Crystal & Symmetry & Functional & c lattice constant [Å] & Density ρ [g/cm³] & Mean nearest-neighbour distance [Å] & Average distance between Se and its 2 nearest neighbours [Å] & Average distance between Te and its 2 nearest neighbours [Å] \\
\hline
TeSe₂ & C2 & r2SCAN+D3(BJ) & 5.330 & 5.476 & 2.483 & 2.513 & 2.605 \\